Si (silicon), interstitial Sb diffusion, +1 charge state by HSE (remark: In r2SCAN a form with the displaced host atom further from the guest, or the host further rearranged, lies up to 0.3 eV below the lowest compact form) → three-dimensional diffusion barrier 0.92 eV
bixbyite indium oxide, interstitial Ca diffusion, +2 charge state by r²SCAN → three-dimensional migration energy 1.43 eV
polar orthorhombic hafnium oxide, interstitial Al diffusion, +3 charge state by RPA+ on r2SCAN's orbitals (remark: 1 of the search's elastic bands or relaxations gave no result, which could hide a lower path; this method missed its lab check) → activation energy for migration along [0 0 1] 2.11 eV
anatase titanium dioxide, interstitial Ar diffusion, neutral by HSE → three-dimensional migration energy 0.51 eV
rhombohedral lanthanum aluminate, interstitial H diffusion, -1 charge state by HSE → energy barrier for migration within the (0 0 1) plane 1.04 eV
β-gallium oxide, interstitial Cu diffusion, +2 charge state, unpaired electrons: 1 by r²SCAN (remark: this method missed its lab check) → activation energy for migration along [0 1 0] 0.19 eV
zincblende zinc sulfide, interstitial Hf diffusion, +4 charge state by RPA+ on r2SCAN's orbitals (remark: In r2SCAN a form with the displaced host atom further from the guest, or the host further rearranged, lies up to 0.3 eV below the lowest compact form; this method missed its lab check) → three-dimensional diffusion barrier 0.82 eV
Cu2CdSiSe2S2 (C2), Cu migration by the vacancy mechanism, charge: 1, path: the easiest by r2SCAN on a learned potential's paths → migration energy 0.86 eV